According to DFT-r2SCAN, an atomically thin sheet of C3GaGe3In2V3 (remark: doubtful: the cell and its end members may not have kept one structure) has a ΔE_mix vs. isostructural 2D InVCGe and 2D GaVCGe of -10.55 meV/atom.